Computed values

α-quartz SiO2(0001) with 9.7 geminal silanols per nm²; HSE06//r2SCAN+rVV10 (remark: a thin slab's edges, which may be those of its other face); valence band edge energy on the absolute vacuum scale -9.29 eV; conduction band edge position with respect to the vacuum level -1.64 eV
Al-for-N substitution in the TiN(001)/a-Al₂O₃/TiN(001) stack, interface #1, 1.8 Å from the electrode's outermost atomic layer, first shell of 1 Al and 5 Ti, 8.6×10¹³/cm²; LAK (remark: one site in one model; the defect moves or rebonds away from this site; includes a wider rearrangement of the stack; only its sign was checked against measurements); change in electron barrier height, ΔΦ_B,n (positive = higher EWF) -0.32 eV